{"formula": "a single W adatom on Cu(111) with Pd in a quarter of its top layer", "xc": "transition-state theory on r²SCAN+rVV10", "remark": "not checked against measurements; the added element's arrangement is assumed; only a scale, as the barrier is under 3 kT", "single-path hopping rate in the most favorable direction at 400 °C [s⁻¹]": 1e+11}
{"formula": "diamond cubic Si", "case": "indium–sulfur complex (In_Si–S_Si), total magnetization (μB): 0 for q = +1, 1 for q = 0", "xc": "HISS", "remark": "such values missed their lab check", "0 K emission peak width (FWHM) for capture of a CBM electron by the +1 charge state [eV]": 0.06, "emission bandwidth at 0 K for hole capture by a center of charge 0 [eV]": 0.08}
{"formula": "bare (-111) surface of monoclinic HfO2", "case": "Ta atom (in C8H24N4Ta; bonded to 4 N, and to 2 O of the surface) of the adsorbed product of the step Ta(NMe2)5 → Ta(NMe2)4* + NMe2*, adsorbed at an areal density of 0.76/nm²", "xc": "HSE06 ΔSCF on r²SCAN+rVV10 geometries", "remark": "its lab check passed, but had no case like this; its calibration, in a metal, may not carry over; the product may have lower forms; less sure, as electrons probably drifted into a level that the hole pulls down; less sure for a transition metal in a compound", "Ta 4f7/2 BE (vs. E_vac of the adsorbate-free surface, one-point calibration to experiment) [eV]": 30.85}
{"formula": "a CuInP2S6-type monolayer of CuScP2Se6", "case": "relaxed from a polar start, dipole pointing up", "xc": "PBEsol with spin-orbit coupling", "remark": "not checked against measurements; another form is lower than the polar one", "absolute Γ-point VBM position (referenced to the vacuum above) [eV]": -5.465, "energy of the conduction band bottom at K with the top-side vacuum level set to zero [eV]": -4.160}
{"formula": "cubic CdS", "sg": "F-43m", "case": "tensile axis ∥ [100], all other σij = 0", "xc": "r2SCAN", "remark": "past the first instability in r2SCAN", "deformation energy ΔE at 25% strain in tension [meV per atom]": 189.1, "deformation energy ΔE at 27.5% strain in tension [meV per atom]": 233.6, "deformation energy ΔE at 30% strain in tension [meV per atom]": 282.9, "deformation energy ΔE at 32.5% strain in tension [meV per atom]": 336.7, "deformation energy ΔE at 35% strain in tension [meV per atom]": 394.9, "deformation energy ΔE at 37.5% strain in tension [meV per atom]": 456.8}
{"formula": "single Co adatom at a type-A step edge (square microfacet) of Ir(111)", "xc": "transition-state theory on PBEsol with r²SCAN+rVV10's prefactor", "remark": "the same calculation in r2SCAN+rVV10 missed its lab check on barriers", "single-path rate of adatom descent at the step via the hopping mechanism at 25 °C [s⁻¹]": 58000, "single-path rate of adatom descent at the step via the hopping mechanism at 100 °C [s⁻¹]": 2e+06, "single-path rate of adatom descent at the step via the hopping mechanism at 250 °C [s⁻¹]": 1.1e+08, "single-path rate of adatom descent at the step via the hopping mechanism at 400 °C [s⁻¹]": 1e+09}
{"formula": "α-quartz SiO2", "sg": "P3221", "case": "Zr on Si's site next to Zr on Si's site, charge +1, spin 1/2, about C1 symmetry, nucleus: Zr with 6 O at 1.90 to 2.83 Å, part of the defect, 2.17 Å from the atom with the most spin", "xc": "HSE06", "remark": "the isotropic part lacks core polarization", "anisotropic component (A∥ − A_iso)/2 of the ⁹¹Zr hyperfine tensor [MHz]": -0.27}
{"formula": "surface reaction SiF2_ads → SiF_ads + F_ads on CoSi2(110), Co/Si termination", "xc": "harmonic transition-state theory on rev-vdW-DF2", "remark": "this method missed its lab check on barriers", "log10 of the forward rate constant in s⁻¹ at 200 °C": 5.1, "log10 of the forward rate constant in s⁻¹ at 300 °C": 6.4, "log10 of the forward rate constant in s⁻¹ at 400 °C": 7.3, "log10(k_rev/s⁻¹) at 300 °C, per site at unit coverages": 5.1, "log10 of the probability of reaction per surface impingement from the gas at 300 °C": 0.0}